Calculated properties

Compound & Space group & Case & Functional & Fermi-level renormalisation factor Z from single-shot GW on r²SCAN & Band narrowing at EF from r2SCAN to G0W0 [%] & r2SCAN+G0W0 occupied QP bandwidth [eV] \\
\hline
gamma-CuTi & P4/nmm, #129 & start: r²SCAN & G0W0 from r²SCAN & 0.66 & 1 & 8.31 \\